r2SCAN+rVV10 run on HfO2(-111) (monoclinic, hydroxylated, 2.3 terminal OH nm⁻² + 2.3 bridging OH nm⁻²), C atom (in C2F3O2; bonded to 3 F and C) of reacted CF3COOH (split into C2F3O2 (on Hf) and H (on O)), coverage 0.76 per nm² (remark: other products may be lower) finished: shortest C–F bond = 1.33 angstrom, max. C-F bond distance = 1.35 angstrom, bond length d(C-C) = 1.55 angstrom, perpendicular height above the outermost heavy atom of the adsorbate-free substrate = 2.3 angstrom